1. near-interface Si dangling bond (three N neighbours) with an extra H, Si3N4 on polar-face Al0.25Ga0.75N, 5.1 Å inside the a-Si3N4 layer, measured from interface 2 with the N-face (000-1) of Al0.25Ga0.75N: r²SCAN (remark: one site in one model; shallow levels aren't counted; a lower structure may be missing; a form with H as a separate proton is probably lower) equilibrium defect charge state across the full band gap of Al0.25Ga0.75N 0.00 e